DFT results

Si2O3NH [P31, #144] | r2SCAN+rVV10 | bulk modulus: 49 GPa
Zr2SiO6 [P-1] | r2SCAN meta-GGA | formation energy: -3.5 eV/atom
olivine-type beryllium aluminium oxide | HSE06 hybrid DFT | calculated least direct gap: 8.34 eV; vs experimental value: band gap 9.0 eV (chrysoberyl, single crystal)
TiSrBaF6 [P3m1, #156] | r2SCAN+U (remark: the magnetic order is undecided) | net magnetic moment: 0.2 μB/atom
Pt3CoFe4 [P4/mmm, #123] | r2SCAN meta-GGA | largest atomic moment: 3.24 μB | magnetisation: 1.68 T | size of the spin polarisation at Fermi level: 71 % | lead of parallel spins over the best other order: 6 meV per magnetic atom
In3AsS6 [R-3m] | r2SCAN+rVV10 | formation energy: -0.4 eV/atom
ZnCu2O2 [P212121, #19] | r2SCAN+rVV10 | density: 5.99 g/cm³ | energy above competing phases: 164 meV/atom | cohesive energy: 3.95 eV/atom
Ni2Pt3 [I4/mmm] | r2SCAN meta-GGA | bulk modulus: 240 GPa
Ti2MnF9 [P-3m1, #164] | the RPA on a reaction (on r2SCAN's orbitals, with some energies from r2SCAN) (remark: from its rivals) | mean voltage with Li down to 1.5 V by the RPA: 2.05 V
W2OsCrNa4O12 [P-1, #2] | r2SCAN+U | net magnetic moment: 0.0 μB/atom
ScBe2SmS5 [Cm, #8] | r2SCAN+rVV10 | density: 3.78 g/cm³ | energy above competing phases: 108 meV/atom
MoMnFe [P4122], (100) surface | r2SCAN meta-GGA | work function: 4.2 eV